Computed values

When Ni3PtSi4 (space group P21/m, #11) is calculated with r²SCAN, the electrical resistivity at 300 K is 17.0 μΩ cm.